{"formula": "α-AlF3(01-12) plus one AlF3 unit", "case": "added Al atom (originally bonded to 5 F) carrying 1 THF, 1.92 nm² cell", "xc": "r2SCAN+rVV10", "remark": "a state may be metastable", "Bader partial charge on the aluminum atom [e]": 2.63, "total net charge on the ligands (Bader) [e]": 0.06, "outward displacement of the Al atom [Å]": 0.28, "d_min(Al–surface) [Å]": 1.78, "no. of Al-surface bonds left": 3}